r2SCAN+rVV10 predicts that a cubic ZrMo2(110)/β′-TaRu(101) stack has a work of separation W_sep of 4.76 J m-2, a shortest interatomic distance across the interface of 2.57 angstrom and a work function of ZrMo2 minus that of TaRu of -0.72 eV.
r2SCAN+rVV10 with HSE06 band edges predicts that a ZrSSe/SiH heterobilayer (remark: unreliable, as it has next to no gap; this method failed a lab check: barrier for holes) has a valence-band edge of SiH above that of ZrSSe of 0.764 eV.
r2SCAN+rVV10 gives a cubic ZrMo2(110)/B2 VTc(110) stack a work of separation W_sep of 5.00 J m-2, a shortest interatomic distance across the interface of 2.60 angstrom and a work function of ZrMo2 minus that of VTc of -0.67 eV.
r2SCAN+rVV10 gives a rhombohedral GeSb2Te4(0001)/SnSe(010) (Cmcm) stack a work of separation W_sep of 0.36 J m-2, a shortest interatomic distance across the interface of 3.43 angstrom and an interface dipole Δ of 0.02 eV.
r2SCAN+rVV10 gives a hexagonal Ru(10-10)/tetragonal PbTiO3(100) stack a shortest interatomic distance across the interface of 2.09 angstrom and an interface dipole Δ of 0.74 eV.
r2SCAN+rVV10 gives a cubic NiAl(110)/orthorhombic Au2O3(110) stack (remark: this method failed a lab check: work of separation) a work of separation W_sep of 5.16 J m-2.
r2SCAN+rVV10 gives a monoclinic Ag2SiS3(10-1)/monoclinic PbTi3O7(001) stack a work of separation W_sep of 0.44 J m-2, a shortest interatomic distance across the interface of 2.38 angstrom and an interface dipole Δ of -0.47 eV.
r2SCAN+rVV10 predicts that Ni(001) on top of fluorite-type BaF2(111) (remark: this method failed a lab check: a work of adhesion's change between two substrates) has a work of separation W_sep of 0.69 J m-2, an effective work of adhesion min(W_sep, 2γ_metal) of 0.69 J m-2 and a wetting angle θ of 140 degrees.
r2SCAN+rVV10 with HSE06 band edges gives a rhombohedral GeTe(11-20)/orthorhombic Au2O3(010) stack a valence-band edge of GeTe above that of Au2O3 of 1.52 eV and a conduction-band edge of GeTe above that of Au2O3 of -0.28 eV.
r2SCAN+rVV10 gives a tetragonal Sr3SiO5(100)/trigonal La2O3(0001) stack a work of separation W_sep of 0.88 J m-2, a shortest interatomic distance across the interface of 2.36 angstrom and an interface dipole Δ of -1.41 eV.
r2SCAN+rVV10 predicts that an orthorhombic IrSi(101)/fcc Co(111) stack has a work of separation W_sep of 4.24 J m-2, a shortest interatomic distance across the interface of 2.20 angstrom and a work function of IrSi minus that of Co of 0.08 eV.
r2SCAN+rVV10 predicts that a bcc Nb(110)/cubic C(110) stack has a shortest interatomic distance across the interface of 2.06 angstrom.